Simulation summary

Sc2MnCo3 [Cmmm] / r2SCAN / computed electronic band gap: 0.00 eV